Pd2GeSi (Pmn21), -0.75% biaxial strain in the (001) plane
functional: GGA-PBE
cell volume per atom: 16 Å^3/atom

HfTiCN (#160), [0001] axis strained uniaxially by +2.4%
functional: MACE-MPA-0 (machine-learned potential)
cell volume per atom: 11 Å^3/atom